{"compound": "UTl2I4Br2", "space_group": "C2/m", "method": "r2SCAN+U", "n-type DOS effective mass [m₀]": 3.8, "N_c at room temperature [cm⁻³]": 1.8e+20, "energy difference from the first conduction band to the next with the same spin [eV]": 0.04, "energy separation to the opposite-spin conduction band minimum [eV]": 1.05, "effective mass of a hole (m*_h) [m₀]": 3.3, "hole DOS effective mass [m₀]": 2.9}
{"compound": "ZnCdTe2", "space_group": "P-4m2", "method": "r2SCAN+rVV10", "n-type DOS effective mass [m₀]": 0.11, "N_c at room temperature [cm⁻³]": 8.7e+17, "energy of the next conduction band above the lowest one [eV]": 1.28, "effective mass of a hole (m*_h) [m₀]": 0.49, "hole DOS effective mass [m₀]": 1.0, "valence-band effective DOS at room temperature [cm⁻³]": 2.7e+19}